{"compound": "Zn2Rh2Ba(100) surface", "space_group": "I4/mmm", "system": "11.2 Å thick layer", "method": "r²SCAN", "calculated bandgap energy [eV]": 0.0}
{"compound": "Cu2Pd3V", "system": "(101)-cut slab, ~13 Å thick ({301} of the parent tetragonal lattice), outermost Cu replaced by Ag", "method": "HSE06", "calculated bandgap energy [eV]": 0.0}
{"compound": "Sn4NiIr7", "space_group": "C2/m", "method": "HSE06", "calculated bandgap energy [eV]": 0.0}
{"compound": "HfV8Mo2W", "space_group": "P3m1", "method": "TM", "calculated bandgap energy [eV]": 0.0}
{"compound": "LaAg4Al2", "space_group": "I4/mmm", "system": "(100) surface, 10.4 Å film", "method": "r²SCAN", "calculated bandgap energy [eV]": 0.0}
{"compound": "PtV3N(100) surface", "space_group": "C2/m", "system": "8.8 Å thick layer", "method": "HSE03", "calculated bandgap energy [eV]": 0.0}
{"compound": "lithium hexahydridoplatinate(IV) (Li2PtH6)", "space_group": "Fm-3m", "system": "(111) slab, 11.4 Å thick layer", "method": "HISS", "calculated bandgap energy [eV]": 4.8}
{"compound": "W6SeS3", "space_group": "Amm2", "method": "rev-vdW-DF2", "calculated bandgap energy [eV]": 0.0}
{"compound": "Hg4CdSSe4(100) surface", "space_group": "I-4m2", "system": "6.4 Å thick layer", "method": "LDA", "calculated bandgap energy [eV]": 0.8}
{"compound": "HgCsBrICl", "space_group": "P21/m", "method": "PBEsol", "calculated bandgap energy [eV]": 2.0}
{"compound": "AgTaZr(100) surface", "space_group": "P4/nmm", "system": "8.5 Å thick layer", "method": "r²SCAN", "calculated bandgap energy [eV]": 0.0}
{"compound": "Al3IrLa", "space_group": "I4mm", "method": "HSE06", "calculated bandgap energy [eV]": 0.0}
{"compound": "Mn2Hg5", "space_group": "P4/mbm", "system": "(100) surface, 9.7 Å film", "method": "HSEsol", "calculated bandgap energy [eV]": 0.0}
{"compound": "Sn2Ni4YLa(11-20) surface", "space_group": "P-6m2", "system": "10.9 Å thick layer", "method": "PBEsol", "calculated bandgap energy [eV]": 0.0}
{"compound": "AuGaS2", "space_group": "Cc", "method": "rev-vdW-DF2", "calculated bandgap energy [eV]": 1.3}
{"compound": "NaScTi2O6", "space_group": "R3", "method": "HSE06", "calculated bandgap energy [eV]": 4.8}
{"compound": "AlGa2Zr6", "system": "(10-10)-cut slab, about 13 Å thick, orientation given in the ordered crystal's axes, with indium in place of the outermost gallium", "method": "HSE06", "calculated bandgap energy [eV]": 0.0}
{"compound": "TiCoGe2", "space_group": "P4/nmm", "system": "(100) surface, 9.2 Å film", "method": "HSE06", "calculated bandgap energy [eV]": 0.0}
{"compound": "PbRb2O3(100) surface", "space_group": "Pnma", "system": "9.1 Å thick layer", "method": "HSE06", "calculated bandgap energy [eV]": 1.7}
{"compound": "PdPtTe2Se2(010) surface", "space_group": "Pc", "system": "19.6 Å thick layer", "method": "PBEsol", "calculated bandgap energy [eV]": 0.0}
{"compound": "Mo3Zn2N", "space_group": "P4132", "system": "(001) surface, 10.1 Å film", "method": "HISS", "calculated bandgap energy [eV]": 0.0}
{"compound": "NiPdLaGe2(100) surface", "space_group": "P4/nmm", "system": "6.3 Å thick layer", "method": "SOGGA", "calculated bandgap energy [eV]": 0.0}
{"compound": "Ga2PAs", "space_group": "P21/m", "method": "PBEsol", "calculated bandgap energy [eV]": 0.3, "experiment": "GaP0.5As0.5 (alloy, F-43m): band gap = 2.05 eV"}
{"compound": "Co2AlSi", "space_group": "Fm-3m", "system": "(110) surface, 7.9 Å film", "method": "PBEsol", "calculated bandgap energy [eV]": 0.0}